formula	symmetry	functional	remark	photon energy hν at the 1 per micron onset of direct absorption [eV]	theoretical energy difference ΔE (absorption onset minus band gap) [eV]	photon energy hν at the 10 per micron onset of direct absorption [eV]	589 nm absorption coefficient due to k-conserving transitions [per μm]	theoretical maximum power conversion efficiency of a 0.5 μm thick solar cell from direct absorption [%]
ScZr₃F₁₅	R3̄c	r2SCAN shifted to the HSE06 gap	-	7.98	0.08	8.41	0.00	0.0
Pr₂Pd₂O₅	P4₂/m	r2SCAN shifted to the HSE06 gap	4f levels left out	3.13	0.25	3.41	0.00	3.2
CsLa(CO₃)₂	C2/c	r2SCAN shifted to the HSE06 gap	-	6.34	0.26	6.82	0.00	0.0
Pb(NH3)2Cl2	C2/m	r2SCAN shifted to the HSE06 gap with spin–orbit coupling	-	4.15	0.34	4.34	0.00	0.0
Na₄CrO₄	P1̄	r2SCAN+U shifted to the HSE06 gap	-	3.49	0.32	3.90	0.00	1.2
C₄H₇InO₅	Cmcm	r2SCAN+rVV10 shifted to the HSE06 gap	-	6.91	0.64	7.18	0.00	0.0
SbCl5	P63/mmc	r2SCAN+rVV10 shifted to the HSE06 gap	-	3.37	0.51	4.14	0.00	1.7
CsDyCdSe₃	Cmcm	r2SCAN+rVV10 shifted to the HSE06 gap	4f levels left out	3.19	0.08	3.62	0.00	2.9
CsGa₃(SeO₃)₂F₆	P6₃mc	r2SCAN shifted to the HSE06 gap	-	7.04	0.07	7.09	0.00	0.0
Sr₂Si₂O₅(OH)₂·H₂O	Fdd2	r2SCAN shifted to the HSE06 gap	-	7.29	0.49	8.23	0.00	0.0
NH₄FeBP₂O₈(OH)	P2₁/c	r2SCAN+U shifted to the HSE06 gap	-	4.23	0.06	4.47	0.00	0.0
KCdAuS2	P2/c	r2SCAN+rVV10 shifted to the HSE06 gap	-	3.61	0.63	4.01	0.00	0.8
tellurium tetrafluoride (TeF₄)	C2/c	r2SCAN+rVV10 shifted to the HSE06 gap	-	6.42	0.89	6.54	0.00	0.0
Na₂ZnCoF₆	P2₁/c	r2SCAN+U shifted to the HSE06 gap	-	6.74	1.72	7.87	0.00	0.0
C₁₀H₂₀N₂O₈	Pc	r2SCAN+rVV10 shifted to the HSE06 gap	-	6.83	0.30	7.49	0.00	0.0
C₄H₃BrN₂	P2₁/c	r2SCAN+rVV10 shifted to the HSE06 gap	-	4.54	0.04	4.76	0.00	0.0